Simulation summary

At the G0W0 from r2SCAN (with r2SCAN's spin-orbit coupling added) level, Ca2P2Se6 [P21/c] shows a calculated spin-orbit-corrected G0W0 minimum direct gap of 3.73 eV and a calculated Eg,dir − Eg (G0W0+SOC) of 0.03 eV.

According to G0W0 from r2SCAN (with r2SCAN's spin-orbit coupling added), LiAsO3 (lithium metaarsenate) [C2/c] has a calculated spin-orbit-corrected G0W0 minimum direct gap of 7.05 eV and a calculated Eg,dir − Eg (G0W0+SOC) of 0.10 eV.

At the G0W0 from r2SCAN (with r2SCAN's spin-orbit coupling added) level, ReAlGe [I4mm] shows a calculated spin-orbit-corrected G0W0 minimum direct gap of 0.55 eV and a calculated Eg,dir − Eg (G0W0+SOC) of 0.36 eV.

At the G0W0 from r2SCAN (with r2SCAN's spin-orbit coupling added) level, paraelectric SBT [I4/mmm] shows a calculated spin-orbit-corrected G0W0 minimum direct gap of 3.75 eV and a calculated Eg,dir − Eg (G0W0+SOC) of 0.48 eV.

At the G0W0 from r2SCAN (with r2SCAN's spin-orbit coupling added) level, Mg2HgF6 [P42/mnm] shows a calculated spin-orbit-corrected G0W0 minimum direct gap of 7.18 eV and a calculated Eg,dir − Eg (G0W0+SOC) of 0.48 eV.

At the G0W0 from r2SCAN (with r2SCAN's spin-orbit coupling added) level, Al2AsP [P-4m2] shows a calculated spin-orbit-corrected G0W0 minimum direct gap of 2.43 eV and a calculated Eg,dir − Eg (G0W0+SOC) of 0.21 eV.

At the G0W0 from r2SCAN (with r2SCAN's spin-orbit coupling added) level, scheelite-type silver perrhenate shows a calculated spin-orbit-corrected G0W0 minimum direct gap of 3.92 eV and a calculated Eg,dir − Eg (G0W0+SOC) of 0.15 eV.

At the G0W0 from r2SCAN (with r2SCAN's spin-orbit coupling added) level, Ga2SbSe4 [P4/nnc] shows a calculated spin-orbit-corrected G0W0 minimum direct gap of 2.66 eV and a calculated Eg,dir − Eg (G0W0+SOC) of 0.02 eV.

At the G0W0 from r2SCAN (with r2SCAN's spin-orbit coupling added) level, MoTeSe [P-3m1] shows a calculated spin-orbit-corrected G0W0 minimum direct gap of 1.47 eV and a calculated Eg,dir − Eg (G0W0+SOC) of 0.61 eV.

At the G0W0 from r2SCAN (with r2SCAN's spin-orbit coupling added) level, Sc2HfO5 [Cmcm] shows a calculated spin-orbit-corrected G0W0 minimum direct gap of 7.43 eV and a calculated Eg,dir − Eg (G0W0+SOC) of 0.07 eV.

At the G0W0 from r2SCAN (with r2SCAN's spin-orbit coupling added) level, MgGa2SnN4 [I-42m] shows a calculated spin-orbit-corrected G0W0 minimum direct gap of 2.66 eV and a calculated Eg,dir − Eg (G0W0+SOC) of 0.00 eV.

At the G0W0 from r2SCAN (with r2SCAN's spin-orbit coupling added) level, ordered InAs0.25P0.75 [Amm2] shows a calculated spin-orbit-corrected G0W0 minimum direct gap of 1.00 eV and a calculated Eg,dir − Eg (G0W0+SOC) of 0.00 eV.